Relaxed structures from a DFT study of Ruddlesden-Popper Ca4Ti3O10; (001) film at +2% biaxial strain

They can include metastable forms, forms that only their symmetry keeps from distorting, and reference structures, such as a clean host or a free molecule. Many lattices were held, and may come from another functional. Learned potentials proposed many of the starting structures, and made any amorphous part.

A crystal, started in the Ruddlesden–Popper n = 3 structure (Ca4Ti3O10), relaxed in r2SCAN+rVV10 while clamped as a (001) film:
{"group": "Pc", "cell": {"a": 13.537, "b": 5.51, "c": 5.51, "beta": 101.6}, "sites": [["Ca", "2a", 0.1375, 0.253, 0.0815], ["Ca", "2a", 0.407, 0.2384, 0.2531], ["Ca", "2a", 0.5889, 0.2612, 0.8419], ["Ca", "2a", 0.8593, 0.2557, 0.8893], ["O", "2a", 0.0197, 0.0338, 0.7994], ["O", "2a", 0.1397, 0.3235, 0.5672], ["O", "2a", 0.2607, 0.0271, 0.3526], ["O", "2a", 0.3025, 0.4653, 0.9375], ["O", "2a", 0.4241, 0.1795, 0.6921], ["O", "2a", 0.5721, 0.3218, 0.2664], ["O", "2a", 0.6925, 0.0364, 0.6326], ["O", "2a", 0.7372, 0.4675, 0.0828], ["O", "2a", 0.8566, 0.1721, 0.45], ["O", "2a", 0.9762, 0.4601, 0.2049], ["Ti", "2a", 0.2838, 0.2478, 0.6694], ["Ti", "2a", 0.712, 0.2509, 0.3733], ["Ti", "2a", 0.9977, 0.2455, 0.4803]]}

A crystal, started in the Ruddlesden–Popper n = 3 structure (Ca4Ti3O10), relaxed in LDA while clamped as a (001) film:
{"group": "Pc", "cell": {"a": 13.345, "b": 5.455, "c": 5.455, "beta": 101.63}, "sites": [["Ca", "2a", 0.1368, 0.2509, 0.0901], ["Ca", "2a", 0.4068, 0.2375, 0.255], ["Ca", "2a", 0.5886, 0.2616, 0.844], ["Ca", "2a", 0.8589, 0.2568, 0.8854], ["O", "2a", 0.0213, 0.0351, 0.7986], ["O", "2a", 0.1402, 0.3282, 0.5615], ["O", "2a", 0.2602, 0.0254, 0.3555], ["O", "2a", 0.3046, 0.4673, 0.9387], ["O", "2a", 0.4249, 0.175, 0.6893], ["O", "2a", 0.5712, 0.3259, 0.2631], ["O", "2a", 0.6911, 0.0368, 0.6335], ["O", "2a", 0.7381, 0.4664, 0.0825], ["O", "2a", 0.8564, 0.1678, 0.4508], ["O", "2a", 0.9749, 0.4604, 0.2006], ["Ti", "2a", 0.2844, 0.2486, 0.6705], ["Ti", "2a", 0.7114, 0.2506, 0.3719], ["Ti", "2a", 0.9978, 0.2465, 0.4832]]}

A crystal, started in the Ruddlesden–Popper n = 3 structure (Ca4Ti3O10), relaxed in PBEsol while clamped as a (001) film:
{"group": "Pc", "cell": {"a": 13.497, "b": 5.511, "c": 5.511, "beta": 101.75}, "sites": [["Ca", "2a", 0.1339, 0.2474, 0.0227], ["Ca", "2a", 0.4063, 0.2631, 0.1542], ["Ca", "2a", 0.5883, 0.2377, 0.7436], ["Ca", "2a", 0.8576, 0.2465, 0.9561], ["O", "2a", 0.021, 0.4597, 0.2225], ["O", "2a", 0.1402, 0.174, 0.5873], ["O", "2a", 0.2619, 0.4764, 0.9085], ["O", "2a", 0.3048, 0.03, 0.3733], ["O", "2a", 0.4249, 0.3232, 0.736], ["O", "2a", 0.5718, 0.1763, 0.3087], ["O", "2a", 0.6919, 0.4626, 0.0584], ["O", "2a", 0.7372, 0.0311, 0.6537], ["O", "2a", 0.8566, 0.3285, 0.4119], ["O", "2a", 0.9764, 0.0356, 0.778], ["Ti", "2a", 0.285, 0.2518, 0.6134], ["Ti", "2a", 0.7113, 0.2487, 0.3331], ["Ti", "2a", 0.9985, 0.2489, 0.4805]]}

A crystal, started in the Ruddlesden–Popper n = 3 structure (8 Ca, 20 O and 6 Ti atoms), relaxed in PBEsol while clamped as a (001) film:
34
Lattice="3.8965 3.8965 0 3.8965 -3.8965 0 -1.9529 -1.9537 -13.2155" pbc="T T T"
Ti 1.91 -5.795 -13.169
Ti 1.869 -1.912 -13.211
O 2.273 -3.944 -12.901
O 3.93 -1.684 -12.895
Ca 4.021 -3.731 -11.342
O 1.586 -1.744 -11.319
Ca 4.043 0.111 -11.347
O 2.194 1.53 -11.32
O 2.233 -3.901 -9.742
O 3.93 -1.7 -9.746
Ti 1.88 -2.053 -9.398
Ti 1.873 1.857 -9.401
O 0.016 -2.263 -9.142
O 1.671 -0.02 -9.14
Ca 3.669 -4.063 -7.777
Ca 3.759 -0.264 -7.776
O 2.341 -2.169 -7.557
O 5.66 -1.593 -7.557
O 0.395 -0.211 -5.613
O 3.715 0.353 -5.612
Ca 1.718 -2.112 -5.373
Ca 1.819 1.685 -5.372
O 3.664 -1.966 -4.018
O 5.862 -0.265 -4.027
Ti -0.093 -0.137 -3.764
Ti 3.788 -0.122 -3.76
O 1.977 0.19 -3.451
O 4.116 1.942 -3.462
O 3.674 -3.577 -1.851
O 4.274 -0.258 -1.853
Ca 1.818 -2.107 -1.788
Ca 5.702 -2.072 -1.784
O 1.978 -0.337 -0.273
O 3.618 1.901 -0.278
